Calculated properties

At the r2SCAN level, Be15Si2P10 in #44 shows a calculated band gap of 0.0 eV. At the r2SCAN level, RuAu2O5 in #74 shows a calculated band gap of 0.3 eV.